Calculated properties

(110) tetragonal RuPtNiAl3 surface [P4mm], slab thickness = 8.6 Å by DFT (r2SCAN) -> mean distance to the nearest neighbour 2.493 Å, distance between the film's outermost nuclei 6.508 Å, shortest distance between two atoms 2.368 Å
HfZrCN [P3m1], (11-20) surface, 4.8 Å film by DFT (r2SCAN) -> mean distance to the nearest neighbour 2.124 Å, distance between the film's outermost nuclei 3.200 Å, shortest distance between two atoms 2.041 Å
(001) orthorhombic W2Cr surface [Cmcm], slab thickness = 4.3 Å by DFT (r2SCAN) -> mean distance to the nearest neighbour 2.501 Å, distance between the film's outermost nuclei 2.085 Å, shortest distance between two atoms 2.461 Å
(10-10) hexagonal UPdIn surface [P-62m], slab thickness = 6.2 Å by DFT (PBEsol) -> mean distance to the nearest neighbour 2.768 Å, distance between the film's outermost nuclei 4.640 Å, shortest distance between two atoms 2.712 Å
TiTaZnC, (11-20)-oriented film, approximately 9 Å thick, indexed in the ordered unit cell, with Al on the outermost Ti sites by DFT (PBEsol) -> mean distance to the nearest neighbour 2.169 Å, height between the outermost atoms 7.697 Å, distance from a replaced site to the nearest atom of the rest of the film 2.068 Å
(110) monoclinic Sc8RuCu2 surface [C2/m], slab thickness = 4.5 Å by DFT (r2SCAN) -> mean distance to the nearest neighbour 2.544 Å, distance between the film's outermost nuclei 3.856 Å, shortest distance between two atoms 2.475 Å
(110) orthorhombic Pd7SnP2 surface [Fmmm], slab thickness = 5.9 Å by DFT (r2SCAN) -> mean distance to the nearest neighbour 2.447 Å, distance between the film's outermost nuclei 3.980 Å, shortest distance between two atoms 2.323 Å
(11-20) trigonal CsCrVCl6 surface [P312], slab thickness = 9.3 Å by DFT (r2SCAN) -> mean distance to the nearest neighbour 2.460 Å, distance between the film's outermost nuclei 8.899 Å, shortest distance between two atoms 2.262 Å
KZnP [P-6m2], (11-20) surface, 12.1 Å film by hybrid DFT (HSE06) -> mean distance to the nearest neighbour 2.599 Å, distance between the film's outermost nuclei 11.18 Å, shortest distance between two atoms 2.196 Å
(010) orthorhombic Ba2Au2Sn surface [Immm], slab thickness = 12.8 Å by DFT (r2SCAN) -> mean distance to the nearest neighbour 3.039 Å, distance between the film's outermost nuclei 12.51 Å, shortest distance between two atoms 2.809 Å
(110) cubic Rb2AgNiF6 surface [Fm-3m], slab thickness = 8.9 Å by DFT (r2SCAN) -> mean distance to the nearest neighbour 2.115 Å, distance between the film's outermost nuclei 8.409 Å, shortest distance between two atoms 1.794 Å
(010) rhombohedral Cd4HgS3Se2 surface [R3m], slab thickness = 8.4 Å by DFT (r2SCAN) -> mean distance to the nearest neighbour 2.525 Å, distance between the film's outermost nuclei 7.025 Å, shortest distance between two atoms 2.470 Å
(11-20) rhombohedral MgSc4PdCu2 surface [R-3m], slab thickness = 11.7 Å by DFT (r2SCAN) -> mean distance to the nearest neighbour 2.730 Å, distance between the film's outermost nuclei 10.23 Å, shortest distance between two atoms 2.552 Å
(100) tetragonal LaAg2Al2 surface [I4/mmm], slab thickness = 6.7 Å by DFT (r2SCAN) -> mean distance to the nearest neighbour 2.728 Å, distance between the film's outermost nuclei 4.549 Å, shortest distance between two atoms 2.495 Å
(010) orthorhombic WCo5Pt6 surface [Cmmm], slab thickness = 17.0 Å by DFT (r2SCAN) -> mean distance to the nearest neighbour 2.647 Å, distance between the film's outermost nuclei 15.27 Å, shortest distance between two atoms 2.621 Å
MgSc4AgZn2 [R-3m], (11-20) surface, 11.9 Å film by DFT (r2SCAN) -> mean distance to the nearest neighbour 2.857 Å, distance between the film's outermost nuclei 10.32 Å, shortest distance between two atoms 2.760 Å
Cr2B, (010)-oriented film, ca. 7 Å thick, outermost chromium exchanged for iron by DFT (PBEsol) -> mean distance to the nearest neighbour 2.065 Å, height between the outermost atoms 6.210 Å, distance from a replaced site to the nearest atom of the rest of the film 2.132 Å
GdPt2In, (10-10)-oriented film, ca. 8 Å thick, outermost gadolinium exchanged for dysprosium by DFT (PBEsol) -> mean distance to the nearest neighbour 2.719 Å, height between the outermost atoms 6.173 Å, distance from a replaced site to the nearest atom of the rest of the film 2.818 Å
Pt3O4 [Pm-3n], (111) surface, 8.1 Å film by DFT (r2SCAN) -> mean distance to the nearest neighbour 1.944 Å, distance between the film's outermost nuclei 6.489 Å, shortest distance between two atoms 1.899 Å
rhombohedral ordered Zr0.75Ti0.25Se2 [R-3m], 2D slab, 1-layer by HSE06+D3 -> mean distance to the nearest neighbour 2.618 Å, height between the outermost atoms 3.173 Å, lattice constant a 7.452 Å
BaCaS2 [P63/mmc], (11-20) surface, 8.3 Å film by hybrid DFT (HSE06) -> mean distance to the nearest neighbour 2.802 Å, distance between the film's outermost nuclei 6.646 Å, shortest distance between two atoms 2.704 Å
(10-10) hexagonal LaAg3Zn2 surface [P63/mmc], slab thickness = 3.9 Å by DFT (r2SCAN) -> mean distance to the nearest neighbour 2.739 Å, distance between the film's outermost nuclei 2.482 Å, shortest distance between two atoms 2.627 Å
trigonal Mg2Ga2S5 [P-3m1], 2D slab, 1-layer by HSE06+D3 -> mean distance to the nearest neighbour 2.338 Å, height between the outermost atoms 12.02 Å, lattice constant a 3.686 Å
(10-10) hexagonal TaReSi surface [P-62m], slab thickness = 17.8 Å by DFT (r2SCAN) -> mean distance to the nearest neighbour 2.512 Å, distance between the film's outermost nuclei 16.21 Å, shortest distance between two atoms 2.344 Å
(001) orthorhombic Ti3MoRh surface [Cmcm], slab thickness = 6.6 Å by DFT (r2SCAN) -> mean distance to the nearest neighbour 2.595 Å, distance between the film's outermost nuclei 4.347 Å, shortest distance between two atoms 2.559 Å
(100) tetragonal MgAgCu2 surface [I4/mmm], slab thickness = 3.8 Å by DFT (r2SCAN) -> mean distance to the nearest neighbour 2.533 Å, distance between the film's outermost nuclei 2.357 Å, shortest distance between two atoms 2.420 Å
(110) cubic Mn2FeSn surface [F-43m], slab thickness = 8.4 Å by DFT (r2SCAN) -> mean distance to the nearest neighbour 2.608 Å, distance between the film's outermost nuclei 8.025 Å, shortest distance between two atoms 2.571 Å
(010) orthorhombic Ca2PdCuAl4 surface [Amm2], slab thickness = 6.2 Å by DFT (r2SCAN) -> mean distance to the nearest neighbour 2.641 Å, distance between the film's outermost nuclei 4.173 Å, shortest distance between two atoms 2.504 Å
(100) tetragonal ScGeTaO6 surface [P42nm], slab thickness = 7.0 Å by hybrid DFT (HSE06) -> mean distance to the nearest neighbour 1.866 Å, distance between the film's outermost nuclei 6.769 Å, shortest distance between two atoms 1.752 Å
(100) tetragonal BaIrNiAs2 surface [I-4m2], slab thickness = 8.0 Å by DFT (r2SCAN) -> mean distance to the nearest neighbour 2.533 Å, distance between the film's outermost nuclei 7.235 Å, shortest distance between two atoms 2.294 Å
Y2ZrCo2 [Immm], (100) surface, 5.6 Å film by DFT (r2SCAN) -> mean distance to the nearest neighbour 2.599 Å, distance between the film's outermost nuclei 3.846 Å, shortest distance between two atoms 2.174 Å
(110) tetragonal Sr2MgAu surface [P4/mmm], slab thickness = 8.1 Å by DFT (r2SCAN) -> mean distance to the nearest neighbour 3.272 Å, distance between the film's outermost nuclei 5.511 Å, shortest distance between two atoms 3.120 Å